We ran DFT-PBEsol on O diffusion along the coincidence interface of Ru(0001) with N-terminated WC-type TaN(0001) (matched at 16:13 surface cells, rotated by 13.9°, TaN strained by 2.2% and 2.2%) (remark: the same calculation in r2SCAN missed its lab check; an idealized interface) and found that its energy of the substitutional O above the most stable state of O there is 0.00 eV and its energy of the interstitial O above the most stable state of O there is 1.32 eV.